{"formula": "Al₃CuPt₄Sr₂", "sg": "P4̄m2", "case": "Ni atom occupying a Cu lattice site, 1 in 4", "xc": "OFR2", "density of states within about 0.4 eV of the Fermi level [states/eV per atom]": 0.490}
{"formula": "Al₂CuISe₃", "sg": "Cm", "xc": "HSE06 hybrid DFT", "energy of formation [eV/atom]": -0.85}
{"formula": "beta-BiO₄Ta", "case": "Pd atom occupying a Ta lattice site (site 1 of 2), 1 in 4", "xc": "HSE06 hybrid DFT", "net spin moment of the cell [μB]": 1, "largest spin moment on one atom [μB]": 0.287}
{"formula": "Al₃GaP₄", "sg": "Amm2", "case": "neutral vacant Al site (site 2 of 2), 32-atom cell", "xc": "GGA-PBEsol", "remark": "doubtful: the moment doesn't fit the electron count, so bands are partly filled on this k-mesh", "calculated widest gap near the Fermi level [eV]": 1.137, "calculated gap between filled and empty levels [eV]": 0.000}